Q: What does r2SCAN+rVV10 give for P4/mmm CoPt(100) on Cmc21 Y3GaO6(110)?
A: The minimum interfacial distance is 2.09 Å and the interface dipole potential step ΔV is 1.35 eV.

Q: What does r2SCAN+rVV10 with dielectric-dependent hybrid r2SCAN band edges give for cubic SiGe (110) covered by cubic ZnS (110) (remark: not checked against measurements)?
A: The barrier height for holes going from ZnS to SiGe is -2.33 eV and the barrier height for electrons going from SiGe to ZnS is 0.62 eV.

Task: estimate the r2SCAN+rVV10 with HSE06 band edges result for P63/mmc Ru(0001) on F-43m CdS(111)A (remark: this method failed a lab check: a barrier's change between two metals on one substrate).
Answer: Schottky barrier height for electrons 0.29 eV and Schottky barrier height for holes 1.82 eV
When Ru on CdS is measured, the Schottky barrier for electrons is 1.28 eV (in air).

Q: What does r2SCAN+rVV10 give for F-43m AlAs(110) on Fd-3m Si(110), fit 3 (remark: this method missed its lab check)?
A: The barrier height for holes going from AlAs to Si is -0.51 eV and the barrier height for electrons going from Si to AlAs is 0.42 eV.

Q: What does r2SCAN+rVV10 with HSE06 band edges give for 1L WSe2 in contact with Ni (100) (remark: this method failed a lab check: a barrier's change between two contacts, against spectra)?
A: The Schottky barrier height for electrons is 0.846 eV and the Schottky barrier height for holes is 0.903 eV.

Task: estimate the r2SCAN meta-GGA result for H_i at the TiN(001)/In0.5Ga0.5As(001) interface (1.44×10¹⁴ cm⁻²) (remark: the contact is strongly strained; an idealized interface; this method failed its lab check on Si and Ge).
Answer: segregation energy E_seg from the In0.5Ga0.5As interior -1.65 eV, segregation energy E_seg from the TiN interior -2.51 eV and dopant energy in bulk TiN relative to bulk In0.5Ga0.5As 0.85 eV

Task: estimate the r2SCAN with HSE06 band edges result for ZrGa2 deposited on ZnO (0001) (remark: this method failed its lab check).
Answer: Schottky barrier height for electrons -0.97 eV and Schottky barrier height for holes 3.47 eV

Task: estimate the r2SCAN+rVV10 result for orthorhombic Sr2PdO3 (001) covered by hexagonal NdGa2 (10-11).
Answer: minimum interfacial distance 2.33 Å and interface dipole potential step ΔV 1.60 eV

Q: What does r2SCAN+rVV10 give for anti-Ruddlesden-Popper Ca4P2O (001) covered by orthorhombic PtGe2 (101)?
A: The minimum interfacial distance is 2.54 Å and the interface dipole potential step ΔV is 1.77 eV.

Q: What does r2SCAN+rVV10 with HSE06 band edges give for rhombohedral Ca2AsI (10-14) covered by trigonal HfS2 (0001)?
A: The barrier height for holes going from HfS2 to Ca2AsI is -1.59 eV and the barrier height for electrons going from Ca2AsI to HfS2 is -1.85 eV.

Task: estimate the dielectric-dependent PBE0 result for a GaN channel with a Pr0.9Sr0.1O1.45 dielectric (remark: a learned potential made the glass; 4f levels left out).
Answer: calculated energy gap of the insulator 4.901 eV

Q: What does r2SCAN+rVV10 with HSE06 band edges give for tetragonal InGaSb2 (100) [zincblende (110)] covered by tetragonal BaSrTi2O6 (100) [perovskite (110)]?
A: The barrier height for holes going from BaSrTi2O6 to InGaSb2 is -3.27 eV and the barrier height for electrons going from InGaSb2 to BaSrTi2O6 is -0.08 eV.

Task: estimate the r2SCAN with HSE06 band edges result for ZrSi deposited on BP (110) (remark: this method failed a lab check: a barrier's change between two contacts on one III–V crystal; this method failed a lab check: a barrier's change between two nitrides or other such compounds on Si or Ge).
Answer: Schottky barrier height for electrons 1.24 eV and Schottky barrier height for holes 0.71 eV

Q: What does a dielectric-dependent hybrid with spin–orbit coupling give for SrSnO3/BiAl0.25Sc0.75O3 on PrScO3(001)?
A: The barrier height for holes going from SrSnO3 to BiAl0.25Sc0.75O3 is -1.410 eV, the calculated band gap Eg of SrSnO3 is 4.331 eV and the calculated band gap Eg of BiAl0.25Sc0.75O3 is 3.201 eV.

Q: What does r2SCAN with HSE06 band edges give for IrSn on c-BN(110) (remark: this method failed its lab check)?
A: The Schottky barrier height for electrons is 1.53 eV and the Schottky barrier height for holes is 4.25 eV.

Task: estimate the r2SCAN with HSE06 band edges result for largely disordered Ba3Ni on HfO2, with 2 O/nm² at the interface (remark: a learned potential made the glass; doubtful).
Answer: Schottky barrier height for holes 4.597 eV

Task: estimate the r2SCAN+rVV10 with HSE06 band edges result for P63mc BeO(0001)A on Pnma LaGaO3(110).
Answer: barrier height for holes going from BeO to LaGaO3 -3.48 eV and barrier height for electrons going from LaGaO3 to BeO 0.61 eV

Q: What does HSE06 with spin–orbit coupling give for the interface of In0.125Al0.875As0.5P0.5 with GaAs, pseudomorphic on GaAs(001)?
A: The barrier height for electrons going from In0.125Al0.875As0.5P0.5 to GaAs is 0.033 eV, the barrier height for holes going from In0.125Al0.875As0.5P0.5 to GaAs is -0.681 eV, the calculated band gap Eg of In0.125Al0.875As0.5P0.5 is 1.953 eV and the calculated band gap Eg of GaAs is 1.304 eV.

Task: estimate the r2SCAN meta-GGA result for LaZn on HfO2 (remark: a learned potential made the glass; this method failed a lab check: effective work function on HfO₂).
Answer: Φm,eff 3.354 eV

Task: estimate the HSE06 hybrid DFT result for P-4m2 InGaSb2(001) [zincblende (100)] on F-43m ZnTe(100), fit 2 (remark: not checked against measurements).
Answer: barrier height for holes going from InGaSb2 to ZnTe 0.59 eV and barrier height for electrons going from ZnTe to InGaSb2 -1.34 eV

Q: What does r2SCAN+rVV10 give for Cd(0001) on TaN(10−10) (tungsten carbide structure)?
A: The interfacial work of separation is 0.95 J m-2, the adhesion energy Wad (capped at twice the metal's surface energy) is 0.92 J m-2, the contact angle θ is 0 degrees and the interfacial separation is 2.63 Å.

Task: estimate the r2SCAN+rVV10 result for hexagonal CdS (11-20) covered by monoclinic YTaO4 (11-1).
Answer: interfacial work of separation 0.70 J m-2, minimum interfacial distance 2.24 Å and interface dipole potential step ΔV -0.14 eV

Q: What does HSE06 hybrid DFT give for As_Si at the MoSi2(001)/Si(110) interface (1.59×10¹⁴ cm⁻²) (remark: a nearly equal site gives another shift; an idealized interface; the same calculation in r2SCAN failed its lab check)?
A: The barrier height for electrons (ΦB,n) is 0.32 eV and the p-type Schottky barrier height is 0.83 eV.

Task: estimate the r2SCAN+rVV10 result for P-3m1 TiTe2(0001) on Ia-3 Sc2O3(110) (remark: this method failed a lab check: work of separation).
Answer: interfacial work of separation 0.42 J m-2

Q: What does r2SCAN+rVV10 give for rhombohedral BaTiO3 (11-20) covered by orthorhombic KO (110)?
A: The interfacial work of separation is 0.89 J m-2, the minimum interfacial distance is 2.05 Å and the interface dipole potential step ΔV is -2.14 eV.

Task: estimate the r2SCAN+rVV10 result for Pnma IrSi(010) on P63/mmc MoS2(0001).
Answer: minimum interfacial distance 2.30 Å and interface dipole potential step ΔV 0.15 eV

Task: estimate the r2SCAN+rVV10 result for X1-La2SiO5 (010) covered by trigonal Mg4Ta2O9 (0001).
Answer: interfacial work of separation 1.15 J m-2, minimum interfacial distance 1.87 Å and interface dipole potential step ΔV -0.29 eV

Task: estimate the r2SCAN meta-GGA result for MgIn on AlGaN2(000-1).
Answer: interface energy 0.95 J m-2

Task: estimate the r2SCAN+rVV10 result for cubic CsPbBr3 (100) covered by cubic CoSi (100).
Answer: minimum interfacial distance 2.51 Å and interface dipole potential step ΔV 0.55 eV

Task: estimate the r2SCAN+rVV10 result for orthorhombic SrCaGe (001) covered by fcc Al (111) (remark: this method failed a lab check: work of separation).
Answer: interfacial work of separation 1.22 J m-2

Task: estimate the r2SCAN meta-GGA result for TaIr deposited on CdSe (000-1).
Answer: interface energy 0.84 J m-2

Task: estimate the r2SCAN+rVV10 result for trigonal Te (10-10) covered by orthorhombic ThSe2 (101).
Answer: interfacial work of separation 0.33 J m-2, minimum interfacial distance 3.15 Å and interface dipole potential step ΔV 0.51 eV